DFT results

Compound	Space group	System	Theory	Remark	Average DOS within approximately ±0.2 eV of the Fermi level [states/eV per atom]
hexagonal hafnium nitride	P63/mmc	-	r2SCAN meta-GGA	-	0.251
orthorhombic AlY2Si2(100)	Immm	4.1 Å thick layer	GGA-PBE	doubtful	0.476
ZrWSi2	-	(010) film, roughly 10 angstroms thick, using the ordered phase's crystallographic axes, outermost zirconium atoms replaced by tantalum	r2SCAN meta-GGA	-	0.796
delta-titanium hydride(111)	Fm-3m	10.2 Å thick layer	r2SCAN meta-GGA	-	0.661